HSE06 gives NbTiGe [I4/mmm] a DOS within ~0.2 eV of EF of 0.426 states/eV per atom. PBEsol predicts that GeSnSSe [Cm] (remark: doubtful) has a static dielectric constant ε0 of 54. PET-OMat-S (machine-learned potential) gives TaMnRh2 [P4/mmm] a max. Γ phonon freq. (computed cell) of 258.6 cm⁻¹. HSE06 gives Sr2AuNi2 [Immm] a calculated band gap of 0.0 eV. r2SCAN predicts that Cu3PtCd8 [Pm-3m] has a density ρ of 8.698 g/cc, an average nearest-neighbor distance of 2.703 Å, a lattice parameter along the a axis of 6.260 Å, a Pt–neighbour distance averaged over the 8 closest atoms of 2.746 Å and a Cu–neighbour distance averaged over the 8 closest atoms of 2.699 Å. N12 gives InGaN2 [P-4m2] a volume of 13 Å^3/atom. PBEsol+D3(BJ)+SOC gives In2Al2PSb2As [Pmm2] a max. Γ phonon freq. (computed cell) of 388.0 cm⁻¹ and an energy of mixing ΔE_mix (reference states: In2Al2PAs3 and In2Al2PSb3, both in space group Pmm2) of 22.97 meV/atom. PET-OMat-S (machine-learned potential) gives MnCu4In [F-43m] (+2% uniaxial strain along [110]) an elastic strain energy of 1.782 meV/atom and an applied uniaxial stress (σ > 0 for tension) of 1.980 GPa. vdW-DF2 predicts that AuGaTe2 [I-42d] has a volume of 35 Å^3/atom. SCAN0 gives In2Ga2AlAs5 [I-4m2] a calculated lowest direct bandgap of 1.806 eV. r2SCAN gives SnGe3Si2N8 [R3m] a hole effective mass mh* harmonically averaged over directions of 0.726 mₑ. PET-MAD-S 1.6 (machine-learned potential) gives W2ZnO4 [Fd-3m] (-2.25% biaxial strain in the (111) plane, other dimensions held) an elastic strain energy of 16.48 meV/atom and a mean biaxial stress (tension positive) of -11.06 GPa.